DFT results

- HfCl4 adsorbed on dried amorphous SiO2, with strained, exposed Si and 1.4 free OH per nm², coverage 0.69 per nm², intact: HSE06-D3//r2SCAN+rVV10 (remark: the same calculation in r2SCAN+rVV10 missed its lab check; one small patch, and a learned potential made the glass; the surface is metastable, as it has a lower form; at best metastable, as a reacted form is lower in r2SCAN+rVV10) adsorption energy, negative when adsorption is favourable -1.35 eV